Computed values

Within DFT-r2SCAN, KMo4S8 (P-6m2) is found to have an atomic volume of 23.1 Å³/atom.